Computed values

## trigonal BrFeTh in P-3m1
r2SCAN+rVV10 results
energy of formation: -0.84 eV/atom

## cubic Al12Ru in Im-3
r2SCAN meta-GGA results
bulk modulus: 101 GPa

## V2W2Cr in C2/m
r2SCAN meta-GGA results
calculated band gap with spin-orbit coupling: 0.00 eV

## PuPt2In7 in I4/mmm
r2SCAN meta-GGA results
largest spin moment within a sphere: 5.27 μB

## orthorhombic Ca5Ga6 in Cmmm
r2SCAN meta-GGA results
shear modulus: 18.2 GPa
Young's modulus: 46.6 GPa
Poisson ratio: 0.28
density: 3.69 g/cm³
hydrostatic bulk modulus: 27.1 GPa
universal anisotropy index: 11

## monoclinic Mo3Ta5 in C2/m
r2SCAN meta-GGA results
interband ε2 (0.5 eV): 94
interband ε2 (0.75 eV): 45
interband ε2 (1 eV): 33
interband ε2 (1.25 eV): 33
interband ε2 (1.5 eV): 25
interband ε2 (2 eV): 22

## trigonal O6PdSrW in P312
HSE06 hybrid DFT results
calculated band gap: 3.18 eV

## rhombohedral B2CCe in R-3m
r2SCAN meta-GGA results
electrons per atom (filled shells, Ce 5d): 2.0
band centre from the Fermi level (filled shells, Ce 5d): -3.64 eV
electrons per atom (filled shells, Ce 4f): 1.0
band centre from the Fermi level (filled shells, Ce 4f): -0.84 eV
electrons per atom (filled shells, B 2p): 2.3
band centre from the Fermi level (filled shells, B 2p): -4.47 eV

## orthorhombic AsLa2Pd8 in Amm2
r2SCAN meta-GGA results
states at the Fermi level: 0.41 per eV per atom

## monoclinic NpO5RbTi in C2/c
r2SCAN+U results
quadrupole coupling size (Ti): 10.7 MHz
highest NQR line (Ti): 2.24 MHz

## LuCrO3 in Pnma
HSE06 hybrid DFT results
sizes of the largest moments within atomic spheres (Cr): 2.42 μB
measured: ordered moment 2.51 μB (for Cr, 4.2 K)

## monoclinic CaKPS4 in P21/m
r2SCAN+rVV10 shifted to the HSE06 gap results
onset of direct absorption at 1 per μm: 4.17 eV
calculated onset above band gap: 0.43 eV
onset of direct absorption at 10 per μm: 4.66 eV
direct absorption at 589 nm: 0.00 per μm
efficiency of an ideal solar cell 0.5 μm thick by direct absorption: 0.0 %

## Hg3Tl6SeS2 in C2/m
r2SCAN+rVV10 results
plasma frequency: 2.71 eV
rms Fermi velocity: 6.79 ×10⁵ m/s
resistivity times mean free path: 48.2 ×10⁻¹⁶ Ω m²
lowest plasma frequency: 2.56 eV
highest plasma frequency: 2.97 eV
resistivity times mean free path along best axis: 41.1 ×10⁻¹⁶ Ω m²

## monoclinic C4Ca3Rh in C2/m
r2SCAN meta-GGA results
volume: 16.1 Å³/atom

## orthorhombic Ag3Br6K in Cmmm
r2SCAN+rVV10 results
wavelength (dip in reflectance): 410 nm
reflectance (dip in reflectance): 4 %

## orthorhombic O6Si2Ti in Pbca
r2SCAN meta-GGA results
electron density of states mass: 13 m_e
effective density of conduction states at 300 K: 1.2e+21 per cm³
distance to the next conduction band: 0.00 eV
hole mass: 3.3 m_e
hole density of states mass: 5.2 m_e
effective density of valence states at 300 K: 3e+20 per cm³

## cubic Cl6GeMnRb2 in Fm-3m
HSE06 hybrid DFT results
sizes of the largest moments within atomic spheres (Mn): 4.45 μB

## Ag6InSb in P4/mmm
r2SCAN meta-GGA results
mean Bader basin volume (Ag): 18.2 Å³
mean Bader basin volume (In): 18.4 Å³
mean Bader basin volume (Sb): 23.1 Å³

## orthorhombic Ag5Al2Sr in Immm
r2SCAN meta-GGA results
elastic constant (C11): 77.5 GPa
elastic constant (C12): 59.7 GPa
elastic constant (C13): 47.5 GPa
elastic constant (C22): 113 GPa
elastic constant (C23): 58.9 GPa
elastic constant (C33): 92.3 GPa

## cubic Pd6PtZn in Fm-3m
r2SCAN meta-GGA results
field gradient Vzz (Pd): -0.97 ×10²¹ V/m²
field gradient's asymmetry (Pd): 0.89
quadrupole coupling size (Pd): 15.5 MHz
highest NQR line (Pd): 4.19 MHz
field gradient Vzz (Pt): 0.00 ×10²¹ V/m²
field gradient Vzz (Zn): 0.00 ×10²¹ V/m²

## CaScPd2As2 in P63/mmc
r2SCAN meta-GGA results
mean interband ε2 from 800 to 2500 nm: 8.9

## orthorhombic MoNiPd in Imm2
r2SCAN meta-GGA results
mean Bader charge (Mo): 0.75 e
mean Bader charge (Ni): -0.20 e
mean Bader charge (Pd): -0.55 e

## Sr2GaSn6 in Amm2
r2SCAN meta-GGA results
electrons per atom (filled shells, Sn 5p): 2.8
band centre from the Fermi level (filled shells, Sn 5p): -2.63 eV

## Sb2S3 in P21/c
r2SCAN+rVV10 results
bulk over shear modulus: 1.41
longitudinal sound speed: 3.00 km/s
transverse sound speed: 1.81 km/s
mean sound speed: 2.00 km/s
Debye temperature: 201 K
minimum lattice thermal conductivity: 0.42 W/(m K)
measured: Sb2S3 (phase not stated): Debye temperature 310 K (80 K)